DFT results

* amorphous SiO2 surface bearing 4.1 OH groups per nm², reaction [C2H3O2]* + Hf(OiPr)4 → OiPr* + [C2H3O2]Hf(OiPr)3 (Hf(OiPr)4 = tetraisopropoxohafnium) at a full inhibitor layer of acetic acid (bound by AcOH + OH* → C2H3O2* + H2O; 3.4 per nm²), surface cell area 1.45 nm²: rev-vdW-DF2//r²SCAN+rVV10 (remark: not checked against measurements; an unconfirmed saddle; one patch of a glass that a learned potential made; the slab has a lower form) transition-state energy (relative to the separated reactants) -0.54 eV, activation barrier (from the adsorbed state) 0.79 eV